Simulation summary

[r2SCAN+rVV10] LaPtRh3SbTe3Y3(0001) slab (No. 186): specific surface energy = 1.29 J/m^2
[r2SCAN+U] Pt2TiO6 (Pmn21), (010) surface: specific surface energy = 1.13 J/m^2
[DFT-r2SCAN] F12Fe2KLi2Rb3(10-14) slab (No. 160): specific surface energy = 0.45 J/m^2
[r2SCAN+rVV10] I6NbTl(10-14) slab (No. 146): specific surface energy = 0.17 J/m^2